Sn2PdMg (Cmcm); DFT (r2SCAN); abs(C_Q) for Pd: 17.7 MHz; Pd NQR frequency ν_NQR (highest line): 4.94 MHz; EFG tensor eigenvalue V_zz for Sn: 6.88 ×10²¹ V/m²; EFG asymmetry parameter η at the Sn site: 0.08
barium cobalt vanadate (I41/acd); r²SCAN+U; abs(C_Q) for Co: 101 MHz; Co NQR frequency ν_NQR (highest line): 21.6 MHz; EFG tensor eigenvalue V_zz for V: 1.27 ×10²¹ V/m²; EFG asymmetry parameter η at the V site: 0.42; abs(C_Q) for V: 1.59 MHz; V NQR frequency ν_NQR (highest line): 0.335 MHz